According to r2SCAN+rVV10, polar orthorhombic (Pca21) HfO2 with Ba on 3.12% of the cation sites and compensating vacancies on 1.56% of the O sites ((001) film at +2% biaxial strain, one quasi-random Hf31BaO63 cell, single domain, axis 1 the long one and 3 along the polarization as counted from fluorite) (remark: not checked against measurements) has a stiffness coefficient C11 of 246 GPa, a stiffness coefficient C22 of 351 GPa, a stiffness coefficient C33 of 347 GPa, a stiffness coefficient C23 of 102 GPa, a stiffness coefficient C13 of 64 GPa and a stiffness coefficient C12 of 69 GPa.

According to r2SCAN+rVV10 on rescaled r2SCAN geometries, S trapped at a vacancy in W in Im-3m, no. 229 (exposed to S2 gas at 1 bar, equilibrium vacancy population, compound formation suppressed) (remark: not checked against measurements) has a log10 of the equilibrium concentration of dissolved S in atoms per host atom at 100 °C of -29.3, a log10 of the equilibrium concentration of dissolved S in atoms per host atom at 400 °C of -17.8 and a log10 of the equilibrium concentration of dissolved S in atoms per host atom at 800 °C of -12.4.

At the DFT-PBEsol level, WSi2 in I4/mmm (C11b structure, under a constant hydrostatic tension of 2 GPa, in tension along [100], other stresses relaxed, stress and strain counted from the hydrostatic state) (remark: not checked against measurements; in r2SCAN an instability sets in before the peak) shows an ideal tensile strength (ITS, first local maximum in true stress) of 35.2 GPa and an engineering strain at the peak of the tensile stress–strain curve of 14.2 %.

According to PBEsol on HSE06 geometries, B_{Ga} in wurtzite GaN in P63mc, no. 186 (charge +1, spin 1/2, about C3v symmetry, nucleus: Ga with 4 N at 1.93 to 2.05 Å, 5.2 Å from the atom with the most spin, mean of 3 alike) has a ⁶⁹Ga quadrupolar coupling constant C_Q of 23.1 MHz and an atomic spin population (Voronoi partitioning) of 0.001 electrons.

According to optB88-vdW on rev-vdW-DF2 geometries, an ordered monolayer of the carboxylic acid C19H38O2 (R-COOH → RCOO* + H*, R = octadecyl, H* on a surface anion) on bare anatase TiO2(101) (2.58 molecules per nm², 1 per cell) (remark: this kind of calculation missed its lab check; such changes were mostly too negative) has a vacuum level shift ΔE_vac on coating, excluding band bending of -1.07 eV.

At the RPBE//r2SCAN+rVV10 level, the etch reaction HfF4(s) + CH3COOH(g) → HfF3(CH3COO)(g) + HF(g) of HfF4 bulk in C2/c (remark: only r2SCAN+rVV10 has a lab check's verdict) shows an overall energy of reaction per atom etched of 0.78 eV.

According to ωB97M-V//ωB97X-D3(BJ), the reactant complex of the gas-phase ligand exchange SiH2Cl2 + Al(C2H5)3 → SiHCl2CH2CH3 + AlH(C2H5)2 (singlet) (remark: not checked against measurements) has a 298 K enthalpy referenced to the isolated reactants of -27.7 kJ mol⁻¹.

According to PBE0-D3(BJ)/SMD//B3LYP-D4 with no outer waters, the aqueous conversion of [Pb(OH)(H2O)4]⁺ (roughly square pyramidal, singlet) to [Pb(OH)(H2O)3]⁺ (seesaw, singlet) (balanced with H2O(l)) (remark: not checked against measurements) has a change in standard Gibbs free energy at 25 °C of -10.5 kJ mol⁻¹.

According to CCSD(T)//PBE0-D3(BJ), the gas-phase reaction Si3H8 + NH3 → SiH2(SiH3)(NH2) + SiH4 (remark: not checked against measurements) has a ΔH(298 K) of reaction of -35.2 kJ mol⁻¹.

At the RPBE level, interfacial Ti in the Rh(111)/Ta-TaN(0001) coincidence interface (Ta-terminated TaN, WC structure type) (interfacial solute density of one atom per 1.00 nm², 16:13 surface cells in coincidence at 13.9°, TaN side strained by 1.5% and 1.5%) (remark: the same calculation in r2SCAN missed its lab check; an idealized interface, with no sites tried inside the TaN; the conductor would break within itself first) shows a solute-induced change in the work of separation per solute atom in the Rice-Wang model, solute on the TaN side after fracture (negative = embrittling) of 2.05 eV.

At the HSE06 on r2SCAN+rVV10 geometries level, beryllium-substituted zincblende Al0.75Sc0.25N with a cation-site dopant fraction of 6.25% balanced by vacancies at 2.08% of the nitrogen positions (stress-free, Al33Sc12Be3N47 SQS supercell, one configuration) (remark: not checked against measurements) shows a ΔE_v relative to wurtzite (anion alignment) of 0.00 eV and a conduction band minimum relative to that of the wurtzite phase, anion-aligned of -0.93 eV.

According to HISS, Fe_{C} in C in Fd-3m, no. 227 (total magnetic moment 0 μB for q = 0 and 1 μB for q = -1) (remark: such values missed their lab check) has an energy released on relaxing charge state 0 from the equilibrium geometry of charge state -1 to its own of 0.31 eV, a S_HR in charge state 0, from the geometry of charge state -1 of 5.8, a ħΩ (charge 0, 0/-1 configuration coordinate) of 52 meV, an energy released on relaxing charge state -1 from the equilibrium geometry of charge state 0 to its own of 0.28 eV, a S_HR in charge state -1, from the geometry of charge state 0 of 5.4 and a ħΩ (charge -1, 0/-1 configuration coordinate) of 52 meV.

According to r2SCAN-D4//ωB97X-D3(BJ), the gas-phase dissociative electron attachment e⁻ + YCl2(OiPr) → YCl2⁻ + OiPr (remark: not checked against measurements) has a thermodynamic threshold energy at 0 K of 3.75 eV.

According to HSE06 on r2SCAN geometries, an In atom (bonded to 5 O; 3.19 Å from the defect) at interstitial H (charge -1; as a hydroxyl; nearest metals Zn at 2.3 Å, Zn at 2.5 Å, Zn at 2.6 Å, In at 2.9 Å and Zn at 2.9 Å) in amorphous 1:1:2 indium-gallium-zinc oxide (remark: such values missed their lab check, which had only other elements; a learned potential made the glass; it may ionize in a larger cell; metals trap two of the electrons, and in HSE06 such forms are almost never as stable as charge +1; includes a lasting rearrangement of the glass) has a ¹¹⁵In quadrupolar coupling constant C_Q of 230 MHz.

According to harmonic transition-state theory on rev-vdW-DF2, the reaction Ni(tmeda)* → Ni* + tmeda* on Al/Ni-terminated NiAl(110) (tmeda: tetramethylethylenediamine) (remark: this method missed its lab check on barriers; DFT didn't follow the whole path) has a log10 of the forward rate coefficient in s⁻¹ at 200 °C of 3.0, a log10 of the forward rate coefficient in s⁻¹ at 300 °C of 4.7, a log10 of the forward rate coefficient in s⁻¹ at 400 °C of 5.9 and a log₁₀(k_−1/s⁻¹), reverse step, per site with θ = 1 for each reacting adsorbate, T = 300 °C of 10.0.

At the PBEsol on HSE06 geometries level, Co_{i} in Si-I (charge +1, spin 1, about Td symmetry, nucleus: Si with 4 Si at 2.35 to 2.36 Å, 4.73 Å from the atom with the most spin, mean of 4 alike) shows an atomic spin population (Voronoi partitioning) of -0.001 electrons.

According to rev-vdW-DF2, the dissociation step AlH(N(CH3)2)(ad) → AlH(ad) + N(CH3)2(ad) on the Al-terminated Al3Ta(110) slab (remark: this method puts whole depositions too far uphill) has an energy of reaction with all species adsorbed separately of 0.52 eV.

According to DFT-r2SCAN, a Ga atom (bonded to 6 O; 3.73 Å from the defect) at interstitial H (charge -1; as H on metal; nearest metals Ga at 1.6 Å, Ga at 1.7 Å, Ga at 2.9 Å, Ga at 3.1 Å and Ga at 3.2 Å) in amorphous 1:4:1 indium-gallium-zinc oxide (remark: not checked against measurements; a learned potential made the glass; usually not the lowest form at this charge; without the cell's charged background, about 0.2 eV higher per unit of positive charge; with the core hole its sign may differ) has an initial-state ΔBE(Ga 1s) vs. the Ga mean in the defect-free film of -0.33 eV and a Ga 1s binding energy shift in the initial-state approximation, relative to the same atom without the defect of 0.01 eV.

According to r2SCAN-D4//ωB97X-D3(BJ), the gas-phase dissociation Ru(allyl)I(CO) → Ru(allyl)I + CO (remark: not checked against measurements) has a ΔE_diss(0 K) of 2.39 eV.

According to transition-state theory on ωB97M-V//r2SCAN+rVV10, the reaction NH2* + PhSH → SPh* + NH3 (PhSH = benzenethiol) on non-crystalline Si3N4 with 4.3 surface NH2 and 4.3 surface NH per square nanometer (in-plane cell area 1.16 nm², pressure of the gas 10 Pa) (remark: r2SCAN+rVV10 missed its lab check on sticking probabilities; a lower path may exist; its edge-sharing tetrahedra may be unusually reactive; one patch of a glass that a learned potential made; the slab has a lower form) has an Arrhenius parameter E_a for the rate constant from the adsorbed state at 250 °C of 1.08 eV, a base-10 logarithm of the unimolecular rate constant from the adsorbed state in s⁻¹ at 250 °C of 1.7, a log10 k_r (reverse reaction, k_r in s⁻¹) at 250 °C of 5.9 and a log10 of the reactive uptake coefficient at 250 °C of -8.3.

According to r2SCAN+rVV10//rev-vdW-DF2, the reaction Rh(EtCp)(CO)2(g) → Rh(s) + 19/20 cyclo[C(CHCH3)CHCHCHCH](g) + 2 CO(g) + 7/20 CH4(g) (remark: this method missed its lab check, putting depositions too far uphill) has an electronic energy of reaction of 2.33 eV, a Gibbs free energy of reaction at 200 °C and 1 bar partial pressure of each gas of 0.51 eV, a Gibbs free energy of reaction at 300 °C and 1 bar partial pressure of each gas of 0.17 eV and a Gibbs free energy of reaction at 400 °C and 1 bar partial pressure of each gas of -0.16 eV.

At the RPBE level, Au migration by the vacancy mechanism in fcc Ir in Fm-3m (path: the lowest for long-range travel, on Ir's site, paired with a vacancy of Ir) (remark: the same calculation in PBEsol missed its lab check) shows a lowest principal component of the activation elastic dipole tensor, transition state minus the orientation average of the ground state (positive if the crystal expands) of -1.9 eV, a middle eigenvalue of ΔP = P_saddle − ⟨P_ground state⟩, with ⟨ ⟩ the average over orientations (positive for lattice expansion) of 6.0 eV and a largest principal value of the saddle-point elastic dipole tensor relative to the orientationally averaged ground-state dipole tensor (positive for lattice expansion) of 18.8 eV.

At the LAK level, KCu2Se2 in I4/mmm (r2SCAN structure) shows an average Fermi velocity of 3.40 ×10⁵ m/s.

At the scalar-relativistic LDA level, a free pair of neutral tungsten and osmium atoms (lowest potential curve found, separated-atom asymptote set to zero) (remark: not checked against measurements; lacks spin-orbit coupling, which matters here) shows a two-body interaction energy at 1.1 Å separation of 160.2 eV, a two-body interaction energy at 1.2 Å separation of 93.61 eV, a two-body interaction energy at 1.3 Å separation of 52.87 eV, a two-body interaction energy at 1.4 Å separation of 27.72 eV, a two-body interaction energy at 1.5 Å separation of 12.39 eV and a two-body interaction energy at 1.6 Å separation of 3.131 eV.